When YNi2Ge [P63/mmc] is calculated with DFT (PBEsol), the density of states within about 0.2 eV of the Fermi energy is 0.629 states/eV per atom.
When CrFe5Al2 [I4/mmm] (+1.2% uniaxial strain along [001]) is calculated with DFT (r2SCAN) (remark: doubtful: it relaxed to a cell whose proportions differ from the given one's by over 8%), the density of states within about 0.2 eV of the Fermi energy is 0.587 states/eV per atom, the spin polarization near the Fermi level is -6.59 %, the largest atomic spin magnetic moment is 2.744 μB, the orbital contribution to the magnetic moment of the most magnetic element is 0.052 μB, the E_strained − E_unstrained is 2.733 meV atom⁻¹ and the uniaxial stress (+ tensile, − compressive) is 3.475 GPa.